Computed values

Q: What does r2SCAN meta-GGA give for a near-interface Ga dangling bond (three N neighbours) with an extra H, Si₃N₄ on polar-face GaN (0.6 Å into the GaN from its (0001) gallium-face interface with Si₃N₄ (interface 1)) (remark: one site in one model; the defect moves or rebonds away from this site; a lower structure may be missing; not checked against measurements)?
A: The binding energy with respect to free atomic hydrogen for a Fermi level at the GaN conduction-band edge (positive means favourable) is 2.80 eV.

Q: What does r2SCAN meta-GGA give for N_O-H complex near the a-Al₂O₃/a-InGaZnO₄ interface (6.6 Å from interface 2 on the amorphous InGaZnO₄ side) (remark: one site in one model; includes a wider rearrangement of the stack; an unsure charge correction; its depth differs with its charge; not checked against measurements)?
A: The detachment energy of hydrogen as a free atom, with the charge state staying at +2 is 4.47 eV.

Q: What does HISS give for O on C's site with added H near the interface of nitrided SiO2 on the polar faces of 4H-SiC (d = 0.9 Å into 4H-SiC, interface 1, 4H-SiC (0001) (Si face)/nitrided SiO₂) (remark: one site in one model; not checked against measurements)?
A: The detachment energy of hydrogen as a free atom, with the charge state staying at +2 is 1.45 eV, the detachment energy of hydrogen as a free atom, with the charge state staying at +1 is 2.78 eV, the detachment energy of hydrogen as a free atom, with the charge state staying at 0 is 2.12 eV, the energy required to remove the bound H as a free atom when the Fermi level lies at the 4H-SiC valence band maximum (VBM) is 2.60 eV, the binding energy relative to an isolated H atom with the Fermi level at midgap of 4H-SiC (positive = bound) is 2.45 eV and the E_bind(H) (isolated-atom reference, exothermic positive, E_F = E_CBM of 4H-SiC) is 2.63 eV.

Q: What does HISS give for an O vacancy with added H near the interface of amorphous La2O3 on amorphous SiO2 (0.5 Å into the amorphous La2O3 from interface 1) (remark: one site in one model; the defect moves or rebonds away from this site; a lower state of another sort isn't counted; a lower structure may be missing; the passivant doesn't stay bonded at the defect; a nearby site is lower; includes a wider rearrangement of the stack; an unsure charge correction; not checked against measurements)?
A: The energy required to remove the H atom to a free atom, with the Fermi level at the VBM of amorphous La₂O₃ is 6.19 eV.

Task: estimate the r2SCAN meta-GGA result for V_O + H near the interface of amorphous Al₂O₃ on beta-Ga₂O₃(2̄01) (5.0 Å from interface 1 on the amorphous Al₂O₃ side) (remark: one site in one model; not checked against measurements).
Answer: detachment energy of hydrogen as a free atom, with the charge state staying at +1 3.81 eV

Q: What does HSE06 hybrid DFT give for the H-decorated V_O near the interface between the (100) face of orthorhombic Hf₀.₅Zr₀.₅O₂ and amorphous Al₂O₃ (0.7 Å from interface 1 on the amorphous Al₂O₃ side) (remark: one site in one model; not checked against measurements)?
A: The detachment energy of hydrogen as a free atom, with the charge state staying at +1 is 3.74 eV and the binding energy (positive if bound) relative to a free H atom (Fermi level at the CBM of orthorhombic Hf0.5Zr0.5O2) is 2.93 eV.

Q: What does HSE06 hybrid DFT give for a Ge dangling bond (backed by two Si and one Ge) with added H near the interface of SiO2 on relaxed Si0.5Ge0.5(001) (0.6 Å into the Si0.5Ge0.5 from interface 2) (remark: one site in one model; a lower structure may be missing; this method missed its lab check)?
A: The detachment energy of hydrogen as a free atom, with the charge state staying at 0 is 3.17 eV, the energy gain upon attaching an isolated hydrogen atom with the electron chemical potential at the VBM of Si₀.₅Ge₀.₅ is 3.17 eV, the hydrogen binding energy referenced to the isolated atom (Fermi energy at the center of the Si₀.₅Ge₀.₅ bandgap, positive if favorable) is 3.17 eV and the binding energy with respect to free atomic hydrogen for a Fermi level at the Si₀.₅Ge₀.₅ conduction-band edge (positive means favourable) is 2.72 eV.

Task: estimate the HISS result for C on O's site with added H near the interface of amorphous SiO2 on amorphous InGaZnO4 (1.7 Å into the amorphous InGaZnO4 from interface 1) (remark: one site in one model; includes a wider rearrangement of the stack; the passivant doesn't stay bonded at the defect; not checked against measurements).
Answer: detachment energy of hydrogen as a free atom, with the charge state staying at +3 3.50 eV

Q: What does HSE06 hybrid DFT give for C_O-H complex near the a-Al₂O₃/a-InGa₃Zn₂O₈ interface (5.9 Å from interface 1 on the amorphous InGa₃Zn₂O₈ side) (remark: one site in one model; includes a wider rearrangement of the stack; an unsure charge correction; the passivant doesn't stay bonded at the defect; not checked against measurements)?
A: The detachment energy of hydrogen as a free atom, with the charge state staying at +4 is 0.93 eV.

Task: estimate the HISS result for a near-interface Ga dangling bond (three N neighbours) with an extra H, SiO₂ on polar-face Al₀.₂₅Ga₀.₇₅N (in the Al₀.₂₅Ga₀.₇₅N layer, 0.6 Å from its metal-polar (0001) boundary with SiO₂ (interface 1)) (remark: one site in one model; a lower structure may be missing; not checked against measurements).
Answer: hydrogen binding energy referenced to the isolated atom (Fermi energy at the center of the Al₀.₂₅Ga₀.₇₅N bandgap, positive if favorable) 2.18 eV and binding energy with respect to free atomic hydrogen for a Fermi level at the Al₀.₂₅Ga₀.₇₅N conduction-band edge (positive means favourable) 3.10 eV

Q: What does HSE06 hybrid DFT give for N on Si's site with added H near the interface of nitrided SiO2 on Si(001) (2.6 Å into the Si from interface 1) (remark: one site in one model; includes a wider rearrangement of the stack; not checked against measurements)?
A: The detachment energy of hydrogen as a free atom, with the charge state staying at -1 is 3.37 eV, the detachment energy of hydrogen as a free atom, with the charge state staying at -2 is 3.17 eV and the hydrogen binding energy referenced to the free atom for a Fermi level at the silicon conduction band edge (positive when bound) is 3.37 eV.

Q: What does HSE06+D3(BJ) give for an S vacancy with added H near the interface of h-BN on monolayer MoS₂ (1.5 Å from interface 1, on the MoS₂ monolayer side) (remark: one site in one model; includes a wider rearrangement of the stack; not checked against measurements)?
A: The detachment energy of hydrogen as a free atom, with the charge state staying at -2 is 2.49 eV.

Task: estimate the r2SCAN meta-GGA result for an O vacancy with added H near the interface of HfO2 on Si(001) (1.1 Å into the amorphous HfO2 from interface 1, the upper (001) face of Si against HfO2) (remark: one site in one model; not checked against measurements).
Answer: detachment energy of hydrogen as a free atom, with the charge state staying at 0 1.73 eV, binding energy relative to an isolated H atom with the Fermi level at the Si valence band maximum (positive = bound) 2.91 eV, E_b vs. free H atom (E_F at Si midgap, positive if bound) 2.53 eV and hydrogen binding energy referenced to the free atom for a Fermi level at the silicon conduction band edge (positive when bound) 2.15 eV

Q: What does r2SCAN meta-GGA give for a complex of hydrogen with silicon-site boron close to where Si₃N₄ meets (001)-oriented Si (0.7 angstroms inside the silicon from interface 1) (remark: one site in one model; includes a wider rearrangement of the stack; not checked against measurements)?
A: The detachment energy of hydrogen as a free atom, with the charge state staying at +1 is 2.10 eV, the detachment energy of hydrogen as a free atom, with the charge state staying at 0 is 2.88 eV, the detachment energy of hydrogen as a free atom, with the charge state staying at -1 is 1.93 eV, the binding energy relative to an isolated H atom with the Fermi level at the Si valence band maximum (positive = bound) is 2.74 eV, the E_b vs. free H atom (E_F at Si midgap, positive if bound) is 2.81 eV and the hydrogen binding energy referenced to the free atom for a Fermi level at the silicon conduction band edge (positive when bound) is 2.43 eV.

Q: What does r2SCAN meta-GGA give for Cu on In's site with added H near the interface of amorphous HfO2 on amorphous In2O3 (3.2 Å into the amorphous In2O3 from interface 1) (remark: one site in one model; includes a wider rearrangement of the stack; not checked against measurements)?
A: The detachment energy of hydrogen as a free atom, with the charge state staying at +4 is 5.41 eV and the energy required to remove the H atom to a free atom, with the Fermi level at the VBM of amorphous In₂O₃ is 4.98 eV.

Task: estimate the HISS result for a near-interface V_O–H defect in the m-HfO₂(001)/a-SiO₂ stack (interface 1, 1.5 Å deep in the monoclinic HfO₂) (remark: one site in one model; the defect moves or rebonds away from this site; includes a wider rearrangement of the stack; not checked against measurements).
Answer: detachment energy of hydrogen as a free atom, with the charge state staying at -1 3.27 eV and binding energy (positive if bound) relative to a free H atom (Fermi level at the CBM of monoclinic HfO2) 2.70 eV

Q: What does HSE06 hybrid DFT give for the H-decorated V_O near the interface of HfO₂/SiO₂/Si(001) (0.1 Å into the amorphous SiO₂ from interface 1, the upper (001) face of silicon against SiO₂) (remark: one site in one model; not checked against measurements)?
A: The detachment energy of hydrogen as a free atom, with the charge state staying at 0 is 1.26 eV, the detachment energy of hydrogen as a free atom, with the charge state staying at -1 is 3.63 eV, the binding energy relative to an isolated H atom with the Fermi level at the Si valence band maximum (positive = bound) is 2.16 eV, the E_b vs. free H atom (E_F at Si midgap, positive if bound) is 1.59 eV and the hydrogen binding energy referenced to the free atom for a Fermi level at the silicon conduction band edge (positive when bound) is 1.63 eV.

Q: What does HISS give for a regular Si–Si bond with an extra H near the interface of SiO₂ on Si₀.₇₅Ge₀.₂₅(001) strained to the silicon lattice (depth in Si₀.₇₅Ge₀.₂₅ = 1.6 Å, relative to interface 1) (remark: one site in one model; its depth differs with its charge; not checked against measurements)?
A: The detachment energy of hydrogen as a free atom, with the charge state staying at 0 is 0.89 eV and the binding energy with respect to free atomic hydrogen for a Fermi level at the Si₀.₇₅Ge₀.₂₅ conduction-band edge (positive means favourable) is 1.24 eV.

Q: What does r2SCAN meta-GGA give for a V_O–H pair near the SiO₂/GaN heterointerface on the polar faces (interface 2 between GaN (N face, (0001̄)) and amorphous SiO₂, 1.4 Å into the SiO₂) (remark: one site in one model; the passivant doesn't stay bonded at the defect; not checked against measurements)?
A: The detachment energy of hydrogen as a free atom, with the charge state staying at +1 is 3.84 eV and the binding energy with respect to free atomic hydrogen for a Fermi level at the GaN conduction-band edge (positive means favourable) is 2.20 eV.

Q: What does HSE06 hybrid DFT give for W_Zn-H complex near the a-HfO₂/a-InGaZn₄O₇ interface (0.3 Å from interface 1 on the amorphous HfO₂ side) (remark: one site in one model; includes a wider rearrangement of the stack; the passivant doesn't stay bonded at the defect; not checked against measurements)?
A: The detachment energy of hydrogen as a free atom, with the charge state staying at +4 is 2.05 eV, the energy required to remove the H atom to a free atom, with the Fermi level at the VBM of amorphous InGaZn₄O₇ is 4.84 eV, the energy released on binding a free H atom, with the Fermi level at mid-gap of amorphous InGaZn₄O₇ is 3.61 eV and the H binding energy with E_F at the conduction band edge of a-InGaZn₄O₇ (free-atom reference, positive = bound) is 2.37 eV.

Q: What does HSE06+D3(BJ) give for an S vacancy with added H near the interface of amorphous HfO2 on monolayer WS2 (1.5 Å into the monolayer WS2 from interface 1) (remark: one site in one model; not checked against measurements)?
A: The detachment energy of hydrogen as a free atom, with the charge state staying at -2 is 2.67 eV.

Q: What does HSE06 hybrid DFT give for substitutional C at the O site with added H near the interface between amorphous Al₂O₃ and bixbyite In₂O₃(001) (0.4 Å from interface 1 on the amorphous Al₂O₃ side) (remark: one site in one model; includes a wider rearrangement of the stack; not checked against measurements)?
A: The detachment energy of hydrogen as a free atom, with the charge state staying at +3 is 3.10 eV, the detachment energy of hydrogen as a free atom, with the charge state staying at +2 is 2.85 eV, the detachment energy of hydrogen as a free atom, with the charge state staying at +1 is 2.85 eV and the detachment energy of hydrogen as a free atom, with the charge state staying at 0 is 3.83 eV.

Q: What does HSE06 hybrid DFT give for As on Ga's site with added H near the interface of Al2O3 on cation-terminated In0.5Ga0.5As(001) (3.1 Å into the In₀.₅Ga₀.₅As from interface 1, its upper cation-terminated (001) face against Al₂O₃) (remark: one site in one model; the defect moves or rebonds away from this site; its depth differs with its charge; not checked against measurements)?
A: The detachment energy of hydrogen as a free atom, with the charge state staying at 0 is 1.63 eV.

Task: estimate the HSE06 hybrid DFT result for Mg_Ga-H complex near the a-HfO₂/a-InGaZnO₄ interface (3.1 Å from interface 1 on the amorphous InGaZnO₄ side) (remark: one site in one model; includes a wider rearrangement of the stack; not checked against measurements).
Answer: H binding energy with E_F at the conduction band edge of a-InGaZnO₄ (free-atom reference, positive = bound) 3.46 eV

Q: What does HISS give for N on Si's site with added H near the interface of pseudomorphic Si0.5Ge0.5 on Si(001) (3.1 Å into the Si from interface 1) (remark: one site in one model; not checked against measurements)?
A: The detachment energy of hydrogen as a free atom, with the charge state staying at 0 is 3.01 eV, the energy gain upon attaching an isolated hydrogen atom with the electron chemical potential at the VBM of Si₀.₅Ge₀.₅ is 3.01 eV, the hydrogen binding energy referenced to the isolated atom (Fermi energy at the center of the Si₀.₅Ge₀.₅ bandgap, positive if favorable) is 3.01 eV and the binding energy with respect to free atomic hydrogen for a Fermi level at the Si₀.₅Ge₀.₅ conduction-band edge (positive means favourable) is 2.68 eV.

Task: estimate the HISS result for O vacancy with added H near the amorphous Al₂O₃/amorphous SiO₂ interface (1.2 Å from interface 2 on the amorphous Al₂O₃ side) (remark: one site in one model; not checked against measurements).
Answer: detachment energy of hydrogen as a free atom, with the charge state staying at +1 4.17 eV, detachment energy of hydrogen as a free atom, with the charge state staying at 0 1.41 eV, detachment energy of hydrogen as a free atom, with the charge state staying at -1 3.29 eV and H binding energy with E_F at the conduction band edge of a-Al₂O₃ (free-atom reference, positive = bound) 3.02 eV

Q: What does HSE06 hybrid DFT give for Mg on Ga's site with added H near the interface of Si3N4 on the polar faces of Al0.25Ga0.75N (in the Al₀.₂₅Ga₀.₇₅N layer, 3.1 Å from its metal-polar (0001) boundary with Si₃N₄ (interface 1)) (remark: one site in one model; its depth differs with its charge; not checked against measurements)?
A: The energy gain upon attaching an isolated hydrogen atom with the electron chemical potential at the VBM of Al₀.₂₅Ga₀.₇₅N is 5.52 eV, the hydrogen binding energy referenced to the isolated atom (Fermi energy at the center of the Al₀.₂₅Ga₀.₇₅N bandgap, positive if favorable) is 3.66 eV and the binding energy with respect to free atomic hydrogen for a Fermi level at the Al₀.₂₅Ga₀.₇₅N conduction-band edge (positive means favourable) is 1.80 eV.

Task: estimate the HISS result for an O vacancy with added H near the interface of amorphous HfO2 on amorphous Al2O3 (0.9 Å into the amorphous HfO2 from interface 1) (remark: one site in one model; a nearby site is lower; a lower state of another sort isn't counted; includes a wider rearrangement of the stack; not checked against measurements).
Answer: detachment energy of hydrogen as a free atom, with the charge state staying at +1 4.07 eV

Task: estimate the HSE06 hybrid DFT result for an N vacancy with added H near the interface of Si2N2O on Si(001) (0.2 Å into the Si from interface 1) (remark: one site in one model; the defect moves or rebonds away from this site; includes a wider rearrangement of the stack; not checked against measurements).
Answer: detachment energy of hydrogen as a free atom, with the charge state staying at 0 3.10 eV, binding energy relative to an isolated H atom with the Fermi level at the Si valence band maximum (positive = bound) 2.44 eV, E_b vs. free H atom (E_F at Si midgap, positive if bound) 3.00 eV and hydrogen binding energy referenced to the free atom for a Fermi level at the silicon conduction band edge (positive when bound) 2.73 eV